Calculated properties

Ge6Si5C (No. 25), aluminum incorporated on the silicon sublattice (site 2 of 5), sublattice concentration 1/20 by r2SCAN -> a-axis length 3.781 angstrom, cell parameter along the b axis 3.803 angstrom, c 16.23 angstrom, average distance from the dopant site to its 4 nearest neighbors 2.346 angstrom, volume change per atom 0.278 %
Au4Ag (No. 12), indium incorporated on the gold sublattice, sublattice concentration 1/24 by r2SCAN -> a-axis length 9.183 angstrom, cell parameter along the b axis 4.133 angstrom, c 6.509 angstrom, average distance from the dopant site to its 12 nearest neighbors 2.929 angstrom, volume change per atom 0.648 %
Ca2SCl2 (No. 166) by r2SCAN+D3(BJ) -> a-axis length 4.043 angstrom, c 27.09 angstrom
Sc3Co8Cu (No. 8), iron incorporated on the cobalt sublattice (site 2 of 4), sublattice concentration 1/24 by r2SCAN -> a-axis length 8.392 angstrom, cell parameter along the b axis 4.844 angstrom, c 8.317 angstrom, average distance from the dopant site to its 6 nearest neighbors 2.424 angstrom, volume change per atom 0.341 %
Ti4NbRu5 (No. 123) by r2SCAN -> a-axis length 3.073 angstrom, c 15.52 angstrom, ρ_calc 8.946 g/cm³, mean nearest-neighbour distance 2.659 angstrom, shortest interatomic contact 2.648 angstrom
Sb6S2Se2Te5 (No. 12) by r2SCAN+D3(BJ) -> a-axis length 21.42 angstrom, cell parameter along the b axis 4.140 angstrom, c 10.49 angstrom, ρ_calc 5.858 g/cm³, mean nearest-neighbour distance 2.849 angstrom, conventional unit cell angle β 104.2 deg
Ti3VC3 (No. 63) by r2SCAN -> a-axis length 8.276 angstrom, cell parameter along the b axis 8.651 angstrom, c 4.354 angstrom
half-Heusler ScNiBi (F-43m), Sb substituting for Bi, 1 in 8 by r2SCAN -> a-axis length 6.193 angstrom, average distance from the dopant site to its 4 nearest neighbors 2.629 angstrom, volume change per atom -0.804 %
TiAl3-type Pd3In (No. 139), tungsten incorporated on the indium sublattice, sublattice concentration 1/8 by r2SCAN -> a-axis length 4.067 angstrom, c 7.657 angstrom, average distance from the dopant site to its 12 nearest neighbors 2.752 angstrom, volume change per atom -0.916 %
AlB2-type TaB2 (No. 191), yttrium incorporated on the tantalum sublattice, doped with 6.25% yttrium by r2SCAN -> a-axis length 3.099 angstrom, c 3.335 angstrom, average distance from the dopant site to its 12 nearest neighbors 2.485 angstrom, volume change per atom 1.476 %
MoSi2-type Cr2Al, nickel incorporated on the chromium sublattice, sublattice concentration 1/18 by r2SCAN -> a-axis length 2.911 angstrom, c 8.697 angstrom, average distance from the dopant site to its 4 nearest neighbors 2.468 angstrom, volume change per atom -0.554 %
Zr4PtGa (I422) by r2SCAN -> a-axis length 6.709 angstrom, c 5.404 angstrom, ρ_calc 8.598 g/cm³, mean nearest-neighbour distance 2.814 angstrom, shortest interatomic contact 2.702 angstrom
CdSnPSb (No. 24), lead incorporated on the tin sublattice, sublattice concentration 1/8 by r2SCAN -> a-axis length 6.176 angstrom, cell parameter along the b axis 6.309 angstrom, c 12.38 angstrom, average distance from the dopant site to its 4 nearest neighbors 2.770 angstrom, volume change per atom 0.720 %
Ca3PdGa3Ge2 (No. 157), aluminum incorporated on the germanium sublattice, sublattice concentration 1/6 by r2SCAN -> a-axis length 6.952 angstrom, c 4.394 angstrom, average distance from the dopant site to its 9 nearest neighbors 2.946 angstrom, volume change per atom 0.905 %
TaV2Co5 (No. 139) by PBEsol -> a-axis length 3.600 angstrom, c 14.11 angstrom, ρ_calc 10.49 g/cm³, mean nearest-neighbour distance 2.478 angstrom, shortest interatomic contact 2.455 angstrom
SrCu2O3 (No. 59), bromine incorporated on the oxygen sublattice (6-fold site), sublattice concentration 1/24 by PBEsol -> a-axis length 3.964 angstrom, cell parameter along the b axis 11.55 angstrom, c 3.549 angstrom, average distance from the dopant site to its 2 nearest neighbors 2.241 angstrom, volume change per atom 4.080 %